- Al2Ge4O11 (space group P-1): rVV10 crystallographic density D_x 3.636 g cm⁻³, average nearest-neighbor distance 1.765 Å, length of lattice vector a 5.335 Å, b lattice parameter 5.353 Å, unit-cell edge length c 9.594 Å, average distance from the Ge site to its 4 nearest neighbors 1.782 Å